First-principles data

Calculations on NiCuCs2Cl6 (No. 139) with r2SCAN+U+rVV10 yield a cesium electric field gradient (Vzz) of 1.18 ×10²¹ V/m², a Cs quadrupolar asymmetry parameter ηQ of 0.00, a modulus of the cesium nuclear quadrupole coupling e²Qq/h of 0.098 MHz, a maximum cesium nuclear quadrupole resonance (NQR) frequency of 0.021 MHz, a copper electric field gradient (Vzz) of -12.4 ×10²¹ V/m² and a Cu quadrupolar asymmetry parameter ηQ of 0.00.